Formula	Space group	System	Theory	Remark	Result	experiment
wurtzite GaN	P6<sub>3</sub>mc	+0.5% uniaxial strain along [11-20]	DFT-PBE	-	hole conductivity effective mass (directional harmonic mean) 0.379 m0; energy difference ΔE with respect to the unstrained lattice 0.238 meV/atom; applied uniaxial stress (σ > 0 for tension) 1.384 GPa	unstrained GaN (hexagonal, P63mc): hole mass = 0.8 m_e (300 K)
Ti<sub>3</sub>SiO<sub>8</sub>	C2/m	-0.8% biaxial strain in the (001) plane	DFT-PBE	-	hole conductivity effective mass (directional harmonic mean) 2.674 m0; energy difference ΔE with respect to the unstrained lattice 1.532 meV/atom; average in-plane stress (σ<sub>xx</sub> + σ<sub>yy</sub>)/2 (tensile > 0) -2.858 GPa	-
Na2TaNbO6	Pmm2	-	DFT-PBE	doubtful	hole conductivity effective mass (directional harmonic mean) 1.659 m0	-
MgZnGe2O6	R3	on the lattice of MgZnSn2O6	TASK	-	hole conductivity effective mass (directional harmonic mean) 1.958 m0	-
ZrMoO<sub>5</sub>	I4mm	-	rev-vdW-DF2	doubtful	hole conductivity effective mass (directional harmonic mean) 1.549 m0	-
ScInGe<sub>2</sub>Al<sub>2</sub>O<sub>8</sub>	Pm	at 3 GPa	DFT-PBE	doubtful	hole conductivity effective mass (directional harmonic mean) 3.187 m0	-
Ba<sub>2</sub>SrTi<sub>3</sub>O<sub>9</sub>	P-3m1	-3% uniaxial strain along [11-20]	vdW-DF2	-	hole conductivity effective mass (directional harmonic mean) 1.223 m0	-
ScGaAl4N6	Cm	-	DFT-PBEsol	doubtful	hole conductivity effective mass (directional harmonic mean) 0.828 m0	-
AsGa<sub>2</sub>BN<sub>4</sub>	Pm	on the lattice of InGa2BN4	LAK	doubtful: this method may have relaxed the cell to another structure than the given one	hole conductivity effective mass (directional harmonic mean) 1.627 m0	-
KSbO2	C2/c	-	DFT-PBEsol	-	hole conductivity effective mass (directional harmonic mean) 1.978 m0	-
γ-Li<sub>3</sub>AsO<sub>4</sub>	Pnma	-	mBJ	doubtful	hole conductivity effective mass (directional harmonic mean) 4.828 m0	-
α-CsReO<sub>4</sub>	I4<sub>1</sub>/amd	-	vdW-DF	doubtful	hole conductivity effective mass (directional harmonic mean) 4.000 m0	-
WMoS<sub>2</sub>Se<sub>2</sub>	Pm	+3% biaxial strain in the (001) plane	DFT (LDA)	-	hole conductivity effective mass (directional harmonic mean) 0.638 m0	-
ordered Mg<sub>0.5</sub>Zn<sub>0.5</sub>O	P-6m2	-2.25% biaxial strain in the (10-10) plane, other dimensions held	r2SCAN+D3(BJ)	-	hole conductivity effective mass (directional harmonic mean) 1.001 m0; energy difference ΔE with respect to the unstrained lattice 12.81 meV/atom; average in-plane stress (σ<sub>xx</sub> + σ<sub>yy</sub>)/2 (tensile > 0) -8.251 GPa	-
SrIn<sub>2</sub>TiO<sub>6</sub>	R32	on the lattice of SrLa2TiO6	DFT-PBEsol	-	hole conductivity effective mass (directional harmonic mean) 0.860 m0	-
BaB<sub>2</sub>ZrO<sub>6</sub>	R-3	-1% biaxial strain in the (0001) plane	optB88-vdW	-	hole conductivity effective mass (directional harmonic mean) 4.149 m0	-
Cs<sub>2</sub>ZrBr<sub>3</sub>I<sub>3</sub>	R3m	-	DFT-PBEsol	-	hole conductivity effective mass (directional harmonic mean) 0.682 m0	-
TaNbO5	I4mm	-	DFT-PBEsol	doubtful	hole conductivity effective mass (directional harmonic mean) 1.462 m0	-
Ba2SrZrTi2O9	Cmmm	-	DFT-PBE	doubtful	hole conductivity effective mass (directional harmonic mean) 1.256 m0	-
NaNbO<sub>2</sub>S	P4/mmm	-	DFT-PBEsol	doubtful	hole conductivity effective mass (directional harmonic mean) 0.413 m0	-
ScGe2SbTe5	P3m1	-	DFT (LDA)	doubtful: the gap is so narrow that the bands may be inverted	hole conductivity effective mass (directional harmonic mean) 0.076 m0	-
CsRbSCl<sub>6</sub>	P4/nmm	-	WC	doubtful	hole conductivity effective mass (directional harmonic mean) 2.404 m0	-
monoclinic In<sub>2</sub>Ge<sub>2</sub>O<sub>7</sub>	-	+3.6% shear strain between [100] and [010]	DFT-PBEsol	-	hole conductivity effective mass (directional harmonic mean) 1.188 m0; energy difference ΔE with respect to the unstrained lattice 2.533 meV/atom; shear component of the stress tensor 1.740 GPa	-
ordered GeS<sub>0.25</sub>Se<sub>1.75</sub>	C2	+1% biaxial strain in the (010) plane	PBE+D3(BJ)	-	hole conductivity effective mass (directional harmonic mean) 0.509 m0	-
MgCdPb<sub>2</sub>O<sub>4</sub>	Pm	+5.4% shear strain between [001] and [010]	PW91	doubtful	hole conductivity effective mass (directional harmonic mean) 2.708 m0	-
GeSb<sub>2</sub>Te<sub>4</sub>	-	two-dimensional crystal	DFT-PBEsol	-	hole conductivity effective mass (directional harmonic mean) 0.225 m0; in-plane ⟨Y<sub>2D</sub>⟩ 89.18 N/m	-
Ag<sub>2</sub>SiF<sub>6</sub>	Fm-3m	-	MS2	doubtful	hole conductivity effective mass (directional harmonic mean) 3.396 m0	-
YAlO<sub>3</sub>	I4/mcm	-	LAK	doubtful	hole conductivity effective mass (directional harmonic mean) 1.020 m0	-
LiBiO<sub>2</sub>	R-3m	-	DFT (LDA)	-	hole conductivity effective mass (directional harmonic mean) 1.189 m0	-
ScGa<sub>3</sub>Al<sub>2</sub>P<sub>6</sub>	P3m1	-	DFT-PBEsol	-	hole conductivity effective mass (directional harmonic mean) 0.396 m0	-
BaPbSn2O6	P4/mmm	-	DFT-PBE	doubtful	hole conductivity effective mass (directional harmonic mean) 1.504 m0	-
Ga2InAlO6	P-3m1, No. 164	-	DFT-PBEsol	-	hole conductivity effective mass (directional harmonic mean) 1.638 m0; G<sub>Hill</sub> 75.41 GPa; VRH-averaged elastic modulus E 200.8 GPa; c<sub>11</sub> 295.9 GPa; c<sub>12</sub> 191.6 GPa	-